Computed values

GGA-PBE predicts that Sb substituting for Se in a sheet of Al2SeS (1 in 9) has a substitutional energy of 2.84 eV.
DFT-LDA predicts that Al substituting for Ge in orthorhombic NiGe (Pnma) (1 in 16) (remark: doubtful: it includes the strain energy of another functional's geometry) has a substitutional energy of -0.52 eV.
r²SCAN predicts that cubic YAuPb (F4̄3m) has a calculated band-gap energy of 0.00 eV.
RPBE gives the (112̄0) face of rhombohedral YTaC₂ (R3̄m) (film thickness 6.5 Å) an electron work function of 2.83 eV.
r2SCAN+D3(BJ) predicts that a sheet of 1T-vanadium ditelluride (number of layers: 1) has an E_f of -0.32 eV atom⁻¹.
MACE-MPA-0 (machine-learned potential) predicts that triclinic Y₂TaNbO₈ (P1) has a G_Hill of 70.83 GPa, an isotropic Young's modulus in the Voigt–Reuss–Hill (VRH) scheme of 182.7 GPa, an ω_max(Γ) of the simulation cell of 742.8 1/cm, a ΔH_mix relative to YNbO₄ (P21) and YTaO₄ (P21) of -0.131 meV/atom, a Poisson's ratio (Voigt–Reuss–Hill average) of 0.290 and a longitudinal sound velocity vl (polycrystalline) of 6.084 km/s.
GGA-PBEsol predicts that Sc4AlN5 (I4/mmm) has a single-crystal elastic constant C44 of 175.6 GPa, a Poisson's ratio (Voigt–Reuss–Hill average) of 0.194, a longitudinal sound velocity vl (polycrystalline) of 10.08 km/s, an aggregate shear-wave velocity VS of 6.212 km/s and a θD from elastic constants of 925.6 K.
GGA-PBE gives Ge substituting for N (next to 2 Si) in Hf3Si3N8 (R3) (1 in 16) a total magnetization of the cell of 1 μB and a largest local magnetic moment (spin contribution) of 0.127 μB.
GGA-PBEsol predicts that the (001) face of orthorhombic Ta₂NbC₃ (Immm) (film thickness 19.0 Å) has a surface energy γ of 3.83 J/m^2.
DFT-LDA predicts that the (112̄0) face of trigonal BeMgO₂ (P3m1) (film thickness 7.6 Å) (remark: doubtful: it includes the strain energy of another functional's geometry) has a surface energy γ of 0.84 J/m^2.
GGA-PBE gives CoNi2Si6 (P-3m1) a volume per atom of 13.2 Å3/atom.
r²SCAN predicts that the (10-10) surface of NiAuSn2 (P-3m1) (10.9 Å film) has an electron work function of 4.48 eV.
PET-OMAD-S (machine-learned potential) gives the (100) surface of ZrTiO4 (C2/m) (10.1 Å film) a surface energy γ of 1.19 J/m^2.
GGA-PBEsol gives Si3Ge (P-4m2) a compression modulus of 88 GPa.
MACE-MPA-0 (machine-learned potential) predicts that tetragonal HfSnO₄ (I4₁md) has an E_f of -2.73 eV atom⁻¹.
GGA-PBEsol predicts that Cu substituting for Ni (next to 4 Fe, 2 Ni, 3 Pd and 3 Pt) in Fe3Pt2Pd3Ni4 (P2/m) (12.5% Cu) has an a of 5.255 Å, a lattice parameter b of 3.680 Å, a lattice parameter c of 8.271 Å, an average of the 12 shortest interatomic distances from the doping site of 2.620 Å and a ΔV_atom/V_atom of 0.227 %.
Experiment gives PtTe (R-3m) a = 3.963, c = 19.983 Å (ZrCl type, monoclinic structure described in idealised rhombohedral symmetry, hexagonal axes). GGA-PBEsol predicts that rhombohedral PtTe (R3̄m) has an a of 3.962 Å and a lattice parameter c of 19.85 Å.
GGA-PBE predicts that the (010) surface of Ga5As3Sb2 (Cm) (4.2 Å film) has an EA of 3.81 eV.
MACE-MPA-0+D3(BJ) (machine-learned potential) predicts that monoclinic ScInAlN₃ (P2₁/m) has a G_Hill of 124.7 GPa, an isotropic Young's modulus in the Voigt–Reuss–Hill (VRH) scheme of 315.4 GPa, an ω_max(Γ) of the simulation cell of 631.5 1/cm, a Poisson's ratio (Voigt–Reuss–Hill average) of 0.265, a longitudinal sound velocity vl (polycrystalline) of 8.124 km/s and an aggregate shear-wave velocity VS of 4.596 km/s.
GGA-PBE predicts that a Nb_Sn center (site 2 of 2) in tetragonal HgZn₂Sn₃P₆ (P4̄m2) (sublattice concentration 1/6) has a substitutional energy of 0.38 eV.
MACE-MPA-0 (machine-learned potential) gives the (100) face of tetragonal In₄GaPAs₄ (I4̄m2) (film thickness 6.3 Å) a surface energy γ of 0.51 J/m^2.
r2SCAN+rVV10 predicts that a sheet of monoclinic WMoS₄ (Pm) (number of layers: 1) has an ionization potential (IP) of 6.01 eV.
In experiments on ZnS (phase not stated), the electron affinity is 3.9 eV (300 K). GGA-PBEsol predicts that the (101̄0) face of wurtzite zinc sulfide (P6₃mc) (film thickness 6.6 Å) has an EA of 3.60 eV.
revTPSS gives the (112̄0) face of rhombohedral BaSrF₄ (R3̄m) (film thickness 4.3 Å) a calculated Eg^dir of 6.019 eV.
rev-vdW-DF2 gives a sheet of orthorhombic GeC (germanium carbide) (Imm2) (number of layers: 1) an E_f of 0.78 eV atom⁻¹.
PBE+D3 gives the (11-20) surface of CsICl2 (R-3m) (9.0 Å film) (remark: doubtful: it includes the strain energy of another functional's geometry) a surface energy γ of 0.16 J/m^2.
RPBE gives the (010) face of orthorhombic NbW₂ (Cmmm) (film thickness 6.8 Å) an electron work function of 4.71 eV.
r²SCAN gives fluorite-type Al₂Cu (Fm3̄m) a D(E) averaged from about 0.2 eV below to about 0.2 eV above EF of 0.271 states/eV per atom and a mean magnitude of the group velocity on the Fermi surface of 11.82 10⁵ m/s.
EAM (force field) predicts that the (101̄0) face of rhombohedral AlCu (R3̄m) (film thickness 6.4 Å) has a surface energy γ of 1.39 J/m^2.
PET-OMAD-S (machine-learned potential) gives a sheet of Zr8S12Te3Se an E_mix (reference: Zr₂S₃Se and Zr₂S₃Te sheets of the same type) of 0.848 meV/atom.
HSE03 gives an Al_Ge center in a sheet of GeTiO₃ (sublattice concentration 1/6) (remark: doubtful) an EA of 4.42 eV.
GGA-PBEsol gives cubic K₂MgZnF₆ (Fm3̄m) (remark: doubtful) a harmonic average of the effective mass of holes over crystal directions of 4.566 mₑ.